Ni(cyclo[C(CHCH3)CHCHCHCH])(EtCp) adsorbed on Al-terminated NiAl(100) by r2SCAN+rVV10//rev-vdW-DF2 (remark: the same calculation in rev-vdW-DF2 missed its lab check; a bond is so stretched that an adsorbate may be little more than its pieces) -> formation energy (against Ni(s), CH4(g) and H2(g)) 11.79 eV
diamond cubic Si, interstitial sodium atom complexed with a substitutional gold impurity, charge +1, spin 1/2, about Cs symmetry, nucleus: Si with 4 Si at 2.35 to 2.36 Å, 3.77 Å from the atom with the most spin, mean of 2 alike by r2SCAN on HSE06 geometries (remark: the ground state is unsure) -> net spin on the atom (in its Voronoi cell) 0.032 electrons
intact Si-O bond near the interface of m-HfO2(001) on amorphous SiO2, 0.6 Å into the amorphous SiO2 from interface 1, total charge 0, reaction: Si-O + HCl → Si-Cl + H-O by HSE (remark: one path at one site in one model; the bonds that change differ from those named; an end point may not be fully relaxed; not checked against measurements) -> energy of the initial state relative to the neutral site alone and HCl in the gas 0.15 eV, energy of the transition state relative to the neutral site alone and HCl in the gas 2.33 eV, energy of the final state relative to the neutral site alone and HCl in the gas 1.51 eV
gas-phase dissociative ionization e⁻ + Mo(CO)5(SMe2) → Mo(CO)5 + Me2S⁺ + 2 e⁻ by ωB97M-V//ωB97X-D3(BJ) (remark: not checked against measurements) -> thermochemical threshold energy at 0 K 9.89 eV
amorphous InGaZnO_x (In/Ga/Zn molar ratio 4/1/1), O atom (bonded to 2 In and 1 Ga; 3.64 Å from the defect) at an O vacancy (charge 0; the missing O was bonded to 4 In; nearest metals In at 1.9 Å, In at 2.2 Å, In at 2.3 Å, In at 2.7 Å and In at 3.9 Å) by r²SCAN (remark: such values missed their lab check; a learned potential made the glass) -> quadrupole coupling C_Q of ¹⁷O 6.06 MHz, field-gradient asymmetry η 0.51
gas-phase dissociation Ge(NH2)(dmamp) → Ge(NH2) + dmamp, dmamp: 1-dimethylamino-2-methyl-2-propoxo by ωB97M-V//ωB97X-D3(BJ) (remark: not checked against measurements) -> bond dissociation energy at 0 K 4.13 eV
Ge(100)-(2×1), with one H on each dimer atom, etch step (*Ge)GeCl3 → *GeCl + GeCl2(g) (GeCl2 leaving; once the site has reacted with 2 HCl), 1.28 nm² cell by HSE06-D3(BJ)//r2SCAN+rVV10 (remark: not checked against measurements; may include the relief of strain in an etched pit) -> reaction energy (to the adsorbed products, before desorption) 0.57 eV
rutile GeO2 (P4_2/mnm, tetragonal), iron atom occupying a germanium lattice site, total magnetic moment 2 μB for q = 0 and 3 μB for q = -1, metastable configuration at q = -1 by DD-r2SCAN (remark: a lower electronic state was found; such values missed their lab check) -> vertical emission energy if radiative (electron capture at charge 0) 1.68 eV, vertical photoionization energy (electron release from charge -1) 3.98 eV, vertical emission energy if radiative (hole capture at charge -1) 1.02 eV, vertical photoionization energy (hole release from charge 0) 3.32 eV
RhAl (Pm-3m, cubic), vacancy-assisted iron migration, substitutional on the Al site, paired with V_Al by PBEsol on r2SCAN geometries (remark: not checked against measurements) -> solute-vacancy binding energy (positive if they attract) -0.04 eV
O_2Ge≡Si• near the interface of SiO2 on Ge(001), 1.1 Å into the amorphous SiO2 from interface 2, total charge 0, reaction: Si• + NH3 → Si-NH2 + H by r²SCAN (remark: one path at one site in one model; the bonds that change differ from those named; the released atom ends up bonded, not free; the products have a lower arrangement; not checked against measurements) -> energy of the final state relative to the neutral dangling bond alone and NH3 in the gas -0.24 eV
interstitial Cl near the interface of SiO2 on Si3N4, 2.5 Å into the amorphous SiO2 from interface 2, bonded to 1 N at charge +1, bonded to 1 Si at charge -1 by r²SCAN (remark: one site in one model; its depth differs with its charge; the same calculation in HSE06 missed its lab check) -> effective correlation energy U (charge 0) 1.04 eV
B1 MgO, mercury atom occupying a magnesium lattice site, charge +1, spin 1/2, about D4h symmetry, nucleus: O with 5 Mg at 2.09 to 2.17 Å and 1 Hg at 2.17 Å, 2.17 Å from the atom with the most spin, mean of 4 alike by DD-PBE0 on HSE06 geometries -> isotropic ¹⁷O hyperfine coupling a -41.3 MHz, axial ¹⁷O hyperfine coupling b (A∥ = a + 2b) -32.7 MHz, quadrupole coupling eQVzz/h of ¹⁷O -5.98 MHz, net spin on the atom (in its Voronoi cell) 0.189 electrons
Al(dmap)(CH3)2 adsorbed on Al-terminated θ-CuAl2(001) precovered with 3.3 dmap per nm², 1.83 nm² cell, dmap: 1-dimethylamino-2-propoxide by optB88-vdW//rev-vdW-DF2 (remark: the same calculation in rev-vdW-DF2 missed its lab check on clean surfaces) -> adsorption energy (negative if bound) -0.86 eV
amorphous In-Ga-Zn oxide (In:Ga:Zn = 2:1:3), O atom (bonded to 1 In and 3 Zn; 2.16 Å from the defect) at an O vacancy (charge +2; the missing O was bonded to 3 In and 1 Zn; nearest metals In at 2.2 Å, Zn at 2.4 Å, In at 2.4 Å, In at 2.5 Å and Zn at 2.8 Å) by r²SCAN (remark: not checked against measurements; a learned potential made the glass; without the cell's charged background, about 0.2 eV higher per unit of positive charge; with the core hole its sign may differ) -> initial-state O 1s binding-energy shift (relative to its element's mean in the defect-free film) -0.10 eV, initial-state O 1s binding-energy shift (relative to the same atom without the defect) 0.65 eV
[Cu(C5HF6O2)(H2O)4]+ (solvent: water), octahedral, doublet, ligand bound by 2 carbonyl O; ligand, in any protonation state: hexafluoroacetylacetonate by B3LYP-D4/C-PCM with no outer waters -> bond length from Cu to the ligand's carbonyl O 1.973 Å, shortest bond length from Cu to water 2.035 Å, longest bond length from Cu to water 2.353 Å
initially bare W(110), then modified (added Cl: 10.6 per nm²), recoil ejection of WCl from the surface, kick along the outward normal to the group WCl as a whole, which has 10 W-W bonds to the surface and whose W lies 2.38 Å below the highest atom, 0.85 nm² cell at 0 K, one trajectory after a recoil of 10.86 eV by r2SCAN molecular dynamics -> magnetic moment within the WCl's atomic spheres (at 181.91 fs) 2.73 μB, magnetic moment within the WCl's atomic spheres (at 217.63 fs) 3.30 μB, magnetic moment within the WCl's atomic spheres (at 257.82 fs) 3.51 μB, magnetic moment within the WCl's atomic spheres (at 311.41 fs) 3.66 μB
ScAl7N8 (Cm), Ta on Al's site, an ordered alloy, on the 2a site with 4 N neighbours at a mean 1.91 Å by HSE (remark: spin-orbit coupling matters here, and is left out; less sure for a partly filled d or f shell; a charge may not be stable; the host's gap may be too narrow) -> transition level below conduction band (-1/-2) 0.02 eV
near-interface S_C in SiO2/4H-SiC (polar faces), 4H-SiC(0001)/SiO2, Si face, interface 1, 1.2 Å inside the SiC, site coordination 4 Si by HSE (remark: one site in one model) -> net spin moment (charge state +1) 1 μB, length of the S atom's shortest bond, to Si (charge state +1) 2.168 Å, intrinsic atomic orbital (IAO) charge of the S atom (charge state +1) -0.17 e, largest Hirshfeld spin of one atom, on Si (charge state +1) 0.34 μB
indium gallium oxide (amorphous, 2 In per 1 Ga), In atom (bonded to 6 O at 2.07 to 2.47 Å), defect-free quenched configuration #7 by HSE06 on r2SCAN geometries (remark: such values missed their lab check, which had only other elements; a learned potential made the glass; the sign means little, as η is near 1) -> quadrupole coupling C_Q of ¹¹⁵In 260 MHz
amorphous In-Ga-Zn oxide (In:Ga:Zn = 3:1:1), O atom (bonded to 1 In, 1 Ga and 1 Zn at 1.81 to 2.11 Å), defect-free, quenched sample 6 by HSE06 on r2SCAN geometries (remark: such values missed their lab check; a learned potential made the glass) -> quadrupole coupling C_Q of ¹⁷O 5.92 MHz
amorphous SiO2 with 4.1 OH per nm², etch step (*O)SiF3 + HF(g) + NH3(g) → *OH + NH3(g) + SiF4(g) (HF breaking the last Si-O back bond, with NH3 as the proton's relay; once the site has reacted with 1 HF), at a site where one Si atom starts bonded to F at 1.56, F at 1.57, F at 1.57, O at 1.59 Å, 1.45 nm² cell by HSE06-D3(BJ)//r2SCAN+rVV10 (remark: not checked against measurements; a proton is already shared or passed in the adsorbed state; one patch of a glass that a learned potential made; one site of one small amorphous model; the surface is metastable, as it has a lower form) -> co-adsorption energy of both molecules before reaction (negative if bound) -1.60 eV
bilayer of GaSe-type GaInS2 (S-Ga-In-S from the bottom) on SnS2 sliding from AbC AbbA to AbC BccB stacking, anion positions in capital letters, lowest plane first, strained to remove the lattice mismatch by r2SCAN+rVV10 (remark: not checked against measurements) -> interlayer binding energy (in AbC BccB stacking) 15.34 meV/Å², sliding barrier (out of AbC BccB stacking) 17.06 meV per unit cell, sliding barrier per area (out of AbC BccB stacking) 1.453 meV/Å², sliding barrier (out of AbC AbbA stacking) 15.40 meV per unit cell
CH3CH2O adsorbed on Ru(0001) precovered with 2.0 CH2CHCHCH2 per nm², 1.02 nm² cell by rev-vdW-DF2 -> net Bader charge on the adsorbate -0.53 e, work function change on adsorption -0.32 eV, highest harmonic wavenumber of the adsorbate 3005 cm-1
nitrogen substituting for oxygen in amorphous indium zinc oxide with In:Zn = 1:5, 4-fold O site, pre-defect distances 2.08/2.08 Å to Zn and 2.20/2.31 Å to In by HISS (remark: a learned potential made the glass; not checked against measurements, and a related check on crystals missed; a single hole may be bound too weakly; one site in one model; includes a lasting rearrangement of the glass) -> transition level below conduction band (+1/0) 0.77 eV, transition level above valence band (+1/0) 2.18 eV